Simulation summary

[ωB97M-V without VV10//ωB97X-D3(BJ)] gaseous BCl3(NH3), name: amminetrichloroboron: dipole moment = 5.98 D
[r²SCAN+rVV10] Cl-terminated m-HfO2(-111) (9.2 Cl nm⁻²), reaction Hf* + 4 Cl* + DME(g) → Hf vacancy + HfCl4(DME)(g) (DME = 1,2-dimethoxyethane) at a top Hf atom (originally bonded to 4 O and 3 Cl), cell area 1.31 nm² (remark: not checked against measurements; includes the strain of a crowded layer; may include a rearrangement of the surface): overall energy of reaction per atom etched = 0.12 eV
[rev-vdW-DF2//r²SCAN+rVV10] W (110), bare, reaction HfCp(NMe2)3 → C11H22HfN3* + H* (by C-H scission; HfCp(NMe2)3 = (cyclopentadienyl)tris(dimethylamido)hafnium) at a full inhibitor layer of ethanol (bound by EtOH → C2H5O* + ½ H2; 6.7 per nm²), less one molecule per cell,, supercell area of 1.48 nm² (remark: not checked against measurements; a product has no bond to the surface, and might desorb; the inhibitors move aside, over an unknown barrier; the reference layer relaxed to a lower form): ΔE, separated reactants → adsorbed products = 0.65 eV
[HSE06 on r²SCAN geometries] aluminum arsenide (F-43m, cubic), antiphase domain boundary on (110), at +2% equibiaxial in-plane strain, after lateral sliding from ideal registry (remark: not checked against measurements): planar fault energy = 866 mJ/m²
[r²SCAN+rVV10] bare (0001) surface of α-Al2O3, band of the torsion of CH3 bonded to Si (2 modes per cell) at the reacting site after the step SiMe3(NMe2) → SiMe3* + NMe2*, simulation cell of 1.4 nm² (remark: not checked against measurements; the product may have lower forms): infrared band strength per cell for out-of-plane polarisation = 0.3 km/mol
[HSE06 on r²SCAN geometries] low-density amorphous InGaZnO4 (5.24 g/cm³), O atom (bonded to 2 In and 1 Ga at 1.87 to 2.13 Å), melt-quench model no. 7, without defects (remark: such values missed their lab check; a learned potential made the glass): C_Q(¹⁷O) = 3.67 MHz
[r²SCAN ΔSCF on r²SCAN+rVV10 geometries] bare Mo(110), C atom (bonded to H, 2 C and Hf; one of 5 alike) of intact adsorbed HfCp(NMe2)3, coverage 0.89 per nm² (remark: not checked against measurements): initial-state part of the C 1s shift (relative to C bonded to H, 2 C and Hf in gaseous HfCp(NMe2)3, after adding the adsorbate-free surface's work function) = 1.73 eV
[r²SCAN on r²SCAN+rVV10 geometries] adsorbate-free (111) surface of CoSi2 with Si/Co/Si as its top three atomic layers, surface Si atom (bonded to 2 Co and Si, and to C of the adsorbate; 0.1 Å above the adsorbate-free surface's top heavy atom) beside reacted CF (split into C (on Si) and F (on Si)), adsorbate coverage of 0.91 per nm² (remark: other products may be lower): Q_Bader of Si (ground state) = 0.85 e, Si Bader charge (core-hole state, incl. hole charge) = 0.12 e
[RPBE on rescaled r²SCAN geometries] iridium (Fm-3m, cubic), freestanding 3.08-nm-thick (100)-oriented thin film, 16 monolayers, 300 K, transport along [001] (remark: not checked against measurements): ballistic conductance divided by width (Gb/W) = 67.4 G₀/nm, conductance per unit cross-section in the ballistic limit = 1.68 ×10¹⁵ S/m², per-area ballistic conductance ratio (G/A)/(G/A)_bulk = 0.836, conductivity relative to bulk at the same constant relaxation time = 0.693
[harmonic transition-state theory on RPBE//rev-vdW-DF2] reaction Ni(dmap)2* → Ni(dmap)* + dmap* on Ni/Si-terminated NiSi(111), dmap: 1-dimethylamino-2-propoxide (remark: the surface itself rearranges; DFT didn't follow the whole path): log10 of the forward rate constant in s⁻¹ at 200 °C = 13.0, log10 of the forward rate constant in s⁻¹ at 300 °C = 13.1, log10 of the forward rate constant in s⁻¹ at 400 °C = 13.1, common logarithm of the rate constant of the back reaction in s⁻¹ per site, at 300 °C and unit coverages = -15.6, log10 of the reactive sticking probability at 300 °C = -2.4
[r²SCAN+rVV10//rev-vdW-DF2] the reaction Rh(C2H5)(PF3)2* + H* → Rh(PF3)2* + C2H6* on Rh(111) (remark: this method puts whole depositions too far uphill; the slab's lower magnetic state isn't used): ΔE_rxn (species adsorbed separately) = 0.28 eV
[r²SCAN-D4//ωB97X-D3(BJ)] dissociative ionization of gaseous GeFCl into GeF + Cl⁺ + 2 e⁻ by electron impact (remark: not checked against measurements): thermochemical onset at 0 K = 17.31 eV